{"compound": "CdMn2SnS4", "space_group": "Cmmm, No. 65", "method": "r2SCAN meta-GGA", "spin polarisation of a current along its best direction [%]": 0.0, "largest altermagnetic splitting [eV]": 0.00, "mean altermagnetic splitting [eV]": 0.000, "lead of the best altermagnetic order over the best other [meV per magnetic atom]": -0.4}
{"compound": "TlCuMn2Te3", "space_group": "Cmme, No. 67", "method": "r2SCAN+rVV10", "spin polarisation of a current along its best direction [%]": 0.0, "largest altermagnetic splitting [eV]": 0.00, "mean altermagnetic splitting [eV]": 0.000, "lead of the best altermagnetic order over the best other [meV per magnetic atom]": -10.2}
{"compound": "Cs2FeAuCl6", "space_group": "I4/mmm, No. 139", "method": "r2SCAN+U+rVV10", "spin polarisation of a current along its best direction [%]": 0.0, "largest altermagnetic splitting [eV]": 0.00, "mean altermagnetic splitting [eV]": 0.000}
{"compound": "wurtz-kesterite Li2CoSnS4", "method": "r2SCAN meta-GGA", "spin polarisation of a current along its best direction [%]": 0.0, "largest altermagnetic splitting [eV]": 0.00, "mean altermagnetic splitting [eV]": 0.000, "lead of the best altermagnetic order over the best other [meV per magnetic atom]": -1.4}
{"compound": "CsMn2AsPo", "space_group": "C2/m", "method": "r2SCAN+rVV10", "spin polarisation of a current along its best direction [%]": 0.0, "largest altermagnetic splitting [eV]": 0.00, "mean altermagnetic splitting [eV]": 0.000}
{"compound": "CsNb2Cl5", "space_group": "I4mm, No. 107", "method": "r2SCAN+rVV10", "spin polarisation of a current along its best direction [%]": 20, "largest altermagnetic splitting [eV]": 0.58, "mean altermagnetic splitting [eV]": 0.232, "lead of the best altermagnetic order over the best other [meV per magnetic atom]": -0.3}
{"compound": "FeVO3F", "space_group": "Cc, No. 9", "method": "r2SCAN+U", "spin polarisation of a current along its best direction [%]": 0.0, "largest altermagnetic splitting [eV]": 0.00, "mean altermagnetic splitting [eV]": 0.000, "lead of the best altermagnetic order over the best other [meV per magnetic atom]": -1.9}
{"compound": "CdI2-type MnI2", "method": "r2SCAN+U+rVV10", "spin polarisation of a current along its best direction [%]": 0.0, "largest altermagnetic splitting [eV]": 0.00, "mean altermagnetic splitting [eV]": 0.000}
{"compound": "Fe2Ga5", "space_group": "P4/mbm, No. 127", "method": "r2SCAN meta-GGA", "spin polarisation of a current along its best direction [%]": 0.0, "largest altermagnetic splitting [eV]": 0.00, "mean altermagnetic splitting [eV]": 0.000, "lead of the best altermagnetic order over the best other [meV per magnetic atom]": -44.5}
{"compound": "LiMn2GeN", "space_group": "P4/mmm, No. 123", "method": "r2SCAN meta-GGA", "spin polarisation of a current along its best direction [%]": 33, "largest altermagnetic splitting [eV]": 1.88, "mean altermagnetic splitting [eV]": 0.542, "lead of the best altermagnetic order over the best other [meV per magnetic atom]": 53.4}
{"compound": "RbVF3", "space_group": "Fd-3m", "method": "r2SCAN+U", "spin polarisation of a current along its best direction [%]": 0.0, "largest altermagnetic splitting [eV]": 0.00, "mean altermagnetic splitting [eV]": 0.000, "lead of the best altermagnetic order over the best other [meV per magnetic atom]": -2.4}
{"compound": "NiSO4", "space_group": "Cmcm, No. 63", "method": "r2SCAN meta-GGA", "spin polarisation of a current along its best direction [%]": 0.0, "largest altermagnetic splitting [eV]": 0.00, "mean altermagnetic splitting [eV]": 0.000, "lead of the best altermagnetic order over the best other [meV per magnetic atom]": -3.5}
{"compound": "IrOF3", "space_group": "Cc, No. 9", "method": "r2SCAN meta-GGA", "spin polarisation of a current along its best direction [%]": 0.0, "largest altermagnetic splitting [eV]": 0.00, "mean altermagnetic splitting [eV]": 0.000, "lead of the best altermagnetic order over the best other [meV per magnetic atom]": -0.7}
{"compound": "VTcBr6", "space_group": "P42/m, No. 84", "method": "r2SCAN+U+rVV10", "spin polarisation of a current along its best direction [%]": 0.0, "largest altermagnetic splitting [eV]": 0.00, "mean altermagnetic splitting [eV]": 0.000, "lead of the best altermagnetic order over the best other [meV per magnetic atom]": -1.4}
{"compound": "CoRuO4", "space_group": "I41md, No. 109", "method": "r2SCAN+U", "spin polarisation of a current along its best direction [%]": 0.0, "largest altermagnetic splitting [eV]": 0.00, "mean altermagnetic splitting [eV]": 0.000, "lead of the best altermagnetic order over the best other [meV per magnetic atom]": -374.8}
{"compound": "MnF3", "space_group": "C2/c, No. 15", "method": "r2SCAN+U", "spin polarisation of a current along its best direction [%]": 0.0, "largest altermagnetic splitting [eV]": 0.00, "mean altermagnetic splitting [eV]": 0.000, "lead of the best altermagnetic order over the best other [meV per magnetic atom]": -57.6}